r²SCAN with HSE06 band edges run on olivine-type Mg₂GeS₄, sulfur-on-germanium antisite defect finished: (2+/0) charge transition level above the VBM = 1.37 eV, (2+/0) charge transition level below the CBM = 2.12 eV, (0/-) charge transition level above the VBM = 2.29 eV, (0/-) charge transition level below the CBM = 1.21 eV, (-/2-) charge transition level above the VBM = 2.56 eV, (-/2-) charge transition level below the CBM = 0.93 eV
r2SCAN meta-GGA run on SrMg4Au (Pmma), (001) surface, ending in Sr over 2 Mg finished: vertical relaxation of surface strontium (negative towards the centre of the slab) = -0.07 angstrom
r2SCAN meta-GGA run on Y₁₁In₆Ge₄ (I4/mmm, No. 139), (110) facet, top layer half a layer of Ge, then 2 In finished: surface energy = 1.2 J m-2
HSE06 hybrid DFT run on Pb3GeO5 (P21), Sb on Ge's site finished: (+/-) charge transition level above the VBM = 2.21 eV, (+/-) charge transition level below the CBM = 1.10 eV
r²SCAN+rVV10 run on ordered RhTeI₀.₅Br₀.₅ (Cm, No. 8) finished: exfoliation energy = 18.1 meV/Å², E_exfol/atom = 79 meV per atom, exfoliation energy from a more stable stacking = 18.4 meV/Å²
r²SCAN with HSE06 band edges run on Bi₃ScO₆ (R3̄, No. 148), tin on the bismuth site finished: photoluminescence linewidth at 300 K for recombination of a valence-band hole with the defect in charge state -1 = 0.60 eV
r²SCAN+rVV10 run on Ba₃MgO (Pm3̄m, No. 221), (100) facet, top layer BaMg, then Ba₂O finished: E_vac − E_F = 2.6 eV
r²SCAN+rVV10 run on BiInSe₃ (R3m, No. 160) finished: calculated E_g (1L) = 1.49 eV, calculated lowest single-layer direct bandgap = 1.88 eV, calculated SOC-included band gap E_g of the monolayer = 0.97 eV